DFT results

Task: estimate the r2SCAN+rVV10 result for CuNi₅Zn₂ intermetallic (I4/mmm) (at the lattice parameters of CuNi₅Al₂).
Answer: density of states within about 0.2 eV of the Fermi energy 0.766 states/eV per atom, spin polarization around the Fermi energy -56.44 % and maximum local spin moment 0.518 Bohr magnetons

Q: What does HSE06 give for ordered BeSiP₁.₅As₀.₅ (C2)?
A: The effective mass of electrons is 0.32 m_e.

Task: estimate the r2SCAN result for Ag2GeSTe2 (Cmc21).
Answer: longest Ag bond length in the first coordination shell 2.877 angstrom

Task: estimate the MGGAC result for C₂₂H₈NiO₆S₁₂ (P2₁/c) (under 1.5 GPa pressure) (remark: doubtful).
Answer: effective mass of electrons 1.79 m_e

Q: What does PET-MAD-S 1.6 (machine-learned potential) give for Cu₄HF₃ (Pm3̄m)?
A: The lowest zone-center optical phonon frequency (negative if imaginary) is -367.4 cm-1.

Q: What does PBEsol give for Sc₂TaFe intermetallic (Imm2)?
A: The computed E_gap is 0.0 eV.

Task: estimate the optB88-vdW result for Mn₅Ni intermetallic (Amm2) (uniaxially strained by +3% along [010]).
Answer: density of states within about 0.2 eV of the Fermi energy 1.361 states/eV per atom

Task: estimate the MS-B86bl result for Cu₂CrSiSe₄ (I4̄2m).
Answer: total magnetic moment per atom 0.5 μB/atom

Task: estimate the r2SCAN result for SrIrPd intermetallic (Imma).
Answer: ΔH_f -0.5 eV per atom

Q: What does optB88-vdW give for Cs₂CdPb intermetallic (Cmcm)?
A: The bulk modulus B_0 is 14 GPa.

Task: estimate the r2SCAN+rVV10 result for ZrW₃SSe₇ (Cm).
Answer: density of states within about 0.4 eV of the Fermi energy 0.362 states/eV per atom

Task: estimate the LDA result for C7H3F2P (P21/m).
Answer: computed E_gap 2.5 eV